InAl<sub>2</sub>N<sub>2</sub>Sb in I-4m2
functional: PBEsol
mean density of states in a window of roughly ±0.2 eV centred on E<sub>F</sub>: 0.365 states/eV per atom

fcc Ir in Fm-3m, -1.5% biaxial strain in the (001) plane
functional: PBEsol
ρ(300 K): 4.0 μΩ·cm
experimental value: unstrained Ir (Fm-3m): resistivity = 5.3 μΩ cm (293 K)